Simulation summary

Task: estimate the HSEsol result for a tetragonal CaPd₂InGa(1 0 0) slab (P4/nmm) (d_slab = 4.3 Å) (remark: doubtful).
Answer: work function 3.84 eV

Task: estimate the r²SCAN result for a rhombohedral Sc₄Cu₂ZnAl(112̄0) slab (R3̄m) (d_slab = 11.6 Å).
Answer: work function 3.85 eV

Q: What does r2SCAN+D3(BJ) give for an isolated sheet of monoclinic SnTaVS₆ (Cm) (thickness of 2 layers) (remark: doubtful)?
A: The work function is 6.04 eV.

Task: estimate the r2SCAN+D3(BJ) result for a tetragonal MgYPd₂(1 1 0) slab (P4/mmm) (d_slab = 4.8 Å).
Answer: work function 3.39 eV

Task: estimate the HSE result for the (10-10) surface of Ca3MnGa3Ge2 (P-62m) (6.0 Å film).
Answer: work function 3.26 eV

Task: estimate the MS-B86bl result for the (100) surface of PdNi4Cu4 (I4/mmm) (7.6 Å film).
Answer: work function 4.27 eV

Task: estimate the r2SCAN+D3(BJ)-ATM+SOC result for an orthorhombic ZrPd₂Si₂(0 1 0) slab (Cmc2₁) (d_slab = 16.8 Å).
Answer: work function 4.36 eV

Q: What does SCAN+rVV10 give for a (0001)-oriented film of Co₂AlGe₂ (approximately 9 Å thick, indexed in the ordered unit cell, with Si on the outermost Ge sites)?
A: The work function is 5.10 eV.